Calculated properties

1. Cd2MgS2Se (space group I-4m2): PET-OMAD-S (machine-learned potential) Hill shear modulus 15.91 GPa, modulus of elasticity (Hill average) 43.56 GPa, second-order elastic constant C11 82.96 GPa, second-order elastic constant C12 36.09 GPa, second-order elastic constant C13 49.28 GPa, second-order elastic constant C33 64.11 GPa